With DFT (HSE06), we obtain for Fe₃MoO₆ (No. 148) (start: HSE06) a HSE06 starting-point band gap for G0W0 of 0.86 eV. With r2SCAN, we obtain for Mn2SiO4 (Fddd) (gap: HSE06, wavelength: 589, thickness: 500) a calculated Kane parameter E_p for the transition across the lowest direct bandgap of 0.00 eV.